hydroxylated α-Al2O3(0001), with 15.3 bridging OH per nm², band of the O-H stretch of hydrogen-bonded OH bonded to two Al and Hf (2 modes per cell) at the reacting site before the step O-HfCl3* + H2O → O-HfCl2(OH)* + HCl (earlier: HfCl4 binds at O-H and loses Cl as HCl), 1.4 nm² cell / rev-vdW-DF2 (remark: not checked against measurements) / IR band intensity per simulation cell (electric field along the surface normal): 14 km/mol
gaseous MoCl2(CO)3, name: tricarbonyldichloromolybdenum / ωB97X-D3(BJ) (remark: a ground state's spin is unsure) / minimum C-Mo-Cl angle: 84 deg / maximum C-Mo-Cl angle: 155 deg / angle between two Mo–Cl bonds: 121 deg
Al₃Ir (space group P6₃/mmc, #194), V_{Al}, site symmetry 3m., multiplicity 4 / DFT-r2SCAN (remark: the crystal distorts easily, so it may depend on the cell) / relaxation volume V_rel calculated with a supercell of 144 lattice sites: -3.3 Å³
gas-phase reaction Si(NMe2)3(iPr-amd) → Si(NMe2)3 + iPr-amd, iPr-amd: N,N'-diisopropylacetamidinato / a collision-limit estimate on PBE0-D3(BJ) (remark: not checked against measurements) / log10(k∞,max/s⁻¹) at 200 °C: -19.4 / log10(k∞,max/s⁻¹) at 300 °C: -12.1 / log10(k∞,max/s⁻¹) at 400 °C: -7.0